Calculated properties

Compound  Symmetry  Case  Functional  Remark  Surface formation energy [J/m2]
NdNi2Bi2 (2 0 1)  #129  nonmagnetic calculation  DFT (r2SCAN)  -  0.67
orthorhombic BiZr$_8$(010) surface  Cmcm  -  DFT (r2SCAN)  -  1.39
tetragonal BiSr$_2$(112) surface  I4/mmm  -  r2SCAN+rVV10  -  0.62
tetragonal ordered NdMg$_{0.5}$Zn$_{0.5}$AsO(101) surface  P$\bar{4}$m2  -  r2SCAN+rVV10  -  1.14
NiP3  Im-3  (310) surface, no spin  DFT (r2SCAN)  -  0.97
kieserite (MgSO$_4$·H$_2$O)  -  (011) surface  r2SCAN+rVV10  -  0.66
orthorhombic ordered CdSe$_{0.25}$S$_{0.75}$(120) surface  Pmn2$_1$  -  r2SCAN+rVV10  -  0.51
rock-salt SnSe  Fm-3m  (210) surface  r2SCAN+rVV10  perhaps lowered by a distortion  0.34
L21 AlFe$_2$Mn(100) surface  -  -  DFT (r2SCAN)  -  1.66
monoclinic As$_4$Sc$_8$Se$_3$(010) surface  C2/m  -  DFT (r2SCAN)  -  0.67
LaAgNb2O7  P4/mmm  (110) surface  DFT (r2SCAN)  -  0.96
rhombohedral BiAlO3  R3c  (10-14) surface  DFT (r2SCAN)  -  1.20
monoclinic B$_2$S$_6$Sr$_3$(001) surface  C2/c  -  DFT (r2SCAN)  -  0.32
Zr2Ru5Si3  Cmc21  (061) surface  DFT (r2SCAN)  -  2.36
rhombohedral CoMn$_3$Si$_4$(11$\bar{2}$0) surface  R3  -  DFT (r2SCAN)  -  1.75
trigonal Be$_2$MgN$_2$(0001) surface  P$\bar{3}$m1  -  DFT (r2SCAN)  -  1.46